A Ga atom (bonded to 4 O; 2.81 Å from the defect) at interstitial H (charge +1; as a hydroxyl; nearest metals Ga at 2.5 Å, Ga at 2.6 Å, In at 2.8 Å, Ga at 2.8 Å and Ga at 2.8 Å) in amorphous In-Ga oxide (In:Ga = 1:5) was studied in r²SCAN (remark: such values missed their lab check; a learned potential made the glass; includes a lasting rearrangement of the glass), where its C_Q(⁷¹Ga) equals 18.1 MHz and its asymmetry parameter of the nuclear quadrupole interaction equals 0.78.

Within HSE06 on r²SCAN geometries, a Ga atom (bonded to 4 O; 3.95 Å from the defect) at an O vacancy (charge 0; the missing O was bonded to 3 Ga; nearest metals Ga at 1.5 Å, Ga at 1.5 Å, Ga at 2.0 Å, Ga at 3.2 Å and Zn at 3.3 Å) in amorphous Ga-Zn mixed oxide with a molar Ga-to-Zn ratio of 5:1 (remark: such values missed their lab check; a learned potential made the glass) is found to have a C_Q(⁷¹Ga) of -23.4 MHz.

Within r²SCAN, a Ga atom (bonded to 5 O; 2.65 Å from the defect) at an O vacancy with one H 2.4 Å away (charge -1; as H on metal; the missing O was bonded to 4 Ga; the metals nearest to the vacant site are Ga at 1.2 Å, Ga at 1.5 Å, Ga at 3.2 Å, Ga at 3.4 Å and Ga at 3.4 Å) in amorphous Ga2O3 (remark: such values missed their lab check; a learned potential made the glass; metals trap two of the electrons) is found to have a C_Q(⁷¹Ga) of 22.9 MHz and an asymmetry parameter of the nuclear quadrupole interaction of 0.28.